GGA-PBEsol gives a neutral boron vacancy (site 8 of 8) in W₃MoB₈ [P3m1] (supercell of 48 atoms) a mean outward relaxation of the nearest neighbours around the defect of -0.060 Å and a maximum change in position of a host atom of 0.060 Å.

MACE-MPA-0 (machine-learned potential) predicts that Sc4AlInN6 [C2/m] has a K0 of 200 GPa.

PET-MAD-S 1.6 (machine-learned potential) gives the (001) surface plane of rocksalt ScN [Fm-3m] (9.0 Å slab) an E_surf of 1.47 J/m^2.

SevenNet-l3i5+D3(BJ) (machine-learned potential) gives a sheet of Sb2STe2 [R3m] (3 layers) a cleavage energy of 0.47 J/m^2.

HSE predicts that a tellurium-on-chlorine substitution in a sheet of PbCl₂ (doped with 4.17% tellurium) (remark: doubtful) has an E_vac − E_VBM of 7.06 eV.

r²SCAN predicts that Zn substituting for Fe in Heusler MnFe2Al [Fm-3m] (1 in 16) (remark: not the ground state) has a near-Fermi-level density of states (DOS, window half-width ≈ 0.4 eV) of 0.913 states/eV per atom, an electron spin polarization in an energy window around EF of -42.75 %, a total spin magnetic moment of the cell of 57.99 μB and a largest on-site spin moment of 2.770 μB.

GGA-PBEsol gives the (110) surface plane of Li₄SrN₂ [I4₁/amd] (4.0 Å slab) an average nearest-neighbour interatomic distance of 1.984 Å, a geometric slab thickness excluding atomic radii of 3.191 Å and a shortest interatomic contact of 1.807 Å.

HSE06+D3(BJ)-ATM gives SnO [Pmn2₁] a theoretical smallest direct gap of 2.587 eV. Measurements on SnO (P4/nmm) find a smallest direct gap of 2.27 eV.